DFT results

an isolated pair of neutral Cd and Tl atoms, lowest electronic state found, relative to the separate atoms
functional: scalar-relativistic PBE0
remark: not checked against measurements; lacks spin-orbit coupling, which matters here
E<sub>int</sub> at R = 1.2 Å: 143.1 eV
E<sub>int</sub> at R = 1.3 Å: 93.79 eV
E<sub>int</sub> at R = 1.4 Å: 61.62 eV
E<sub>int</sub> at R = 1.5 Å: 40.75 eV
E<sub>int</sub> at R = 1.6 Å: 26.92 eV
E<sub>int</sub> at R = 1.8 Å: 11.68 eV

amorphous Al<sub>2</sub>O<sub>3</sub> with 7.2 OH/nm², reaction Mo(CO)6 → Mo(CO)5* + CO at a full inhibitor layer of bis(dimethylamino)dimethylsilane (bound by SiMe2(NMe2)2 + H* → SiC4H12N* + C2H7N; 1.8 per nm²), less one molecule per cell,, A = 1.11 nm² per cell
functional: r2SCAN+rVV10
remark: an unconfirmed saddle; one patch of a glass that a learned potential made; the slab has a lower form
reacting Mo···O separation at the transition state: 2.66 angstrom
reacting Mo···C separation at the transition state: 2.62 angstrom